First-principles data

Crystal, Space group, Case, Theory, Remark, Result
Ca14Si19, R-3c, -, r²SCAN, -, number of electrons in occupied 3p states per Si atom 3.5; mean energy of the filled silicon 3p states measured from the Fermi level -3.06 eV
Pr4(SeO3)2(SeO4)F6, C2/c, -, HSE, 4f levels left out, calculated VBM–CBM gap 5.9 eV
Sc3SbO7, Cmcm, -, r²SCAN, -, bulk modulus K 188 GPa
LaPt5Sn2, Immm, -, r²SCAN, -, shortest Pt–Sn bond length 2.59 Å; shortest La–Pt bond length 3.27 Å
YNi4Sn12, Im-3, -, r²SCAN, -, bulk modulus K 81 GPa
ScHf3Ir2, Pmc2_1, -, r²SCAN, -, 450 nm reflectance 42 %; 550 nm reflectance 47 %; 633 nm reflectance 47 %; 650 nm reflectance 47 %
C11H14ClNO, P-1, -, r²SCAN+rVV10, -, formation enthalpy -0.2 eV atom⁻¹
Ba4GeSi, R-3m, -, r²SCAN, -, calculated min. direct gap 0.18 eV
YV6Sn6, P6/mmm, -, r²SCAN, -, bare plasma frequency ωpl 1.90 eV; RMS Fermi velocity 3.00 ×10⁵ m/s; ρ0λ product 43.7 ×10⁻¹⁶ Ω m²; lowest Drude plasma frequency 1.63 eV; largest principal plasma frequency 2.03 eV; ρ × λ (best axis) 39.5 ×10⁻¹⁶ Ω m²
K3Y2SbTe6, C2/m, -, r²SCAN, -, r2SCAN band gap without spin-orbit coupling 2.14 eV
LiCrSnF6, P312, Mössbauer hyperfine parameters of 119Sn, r²SCAN, -, tin isomer shift referenced to SnO2 or CaSnO3 4.63 mm/s; tin quadrupole splitting Δ 0.27 mm/s; EFG tensor eigenvalue Vzz for Sn -3.22 ×10²¹ V/m²; asymmetry parameter of the electric field gradient at Sn 0.00
Cs3HClF, P2_1/m, -, r²SCAN+rVV10, -, number of electrons in occupied 5p states per Cs atom 5.9; Cs 5p-band center vs. VBM (occupied states) -8.05 eV; number of electrons in occupied 1s states per H atom 1.6; H 1s-band center vs. VBM (occupied states) -0.08 eV; number of electrons in occupied 3p states per Cl atom 5.8; Cl 3p-band center vs. VBM (occupied states) -2.60 eV